How well do first-principles methods describe LuCo4B4 (P42/nmc)?

Lattice constant a: calculated: GGA-PBE 4.977 Å | lab: 4.998 Å (298 K)
Lattice constant c: calculated: GGA-PBE 6.913 Å | lab: 6.947 Å (298 K)